Formula; System; Method; Remark; ¹⁷O NMR quadrupolar coupling parameter C_Q [MHz]; EFG asymmetry parameter η
non-crystalline InGaZnO₄; O atom (bonded to 1 In, 1 Ga and 1 Zn at 1.84 to 2.13 Å) (the lower in coupling of 2 such), pristine, quenched model 5; DFT-r2SCAN; "such values missed their lab check; a learned potential made the glass"; 3.64; 0.68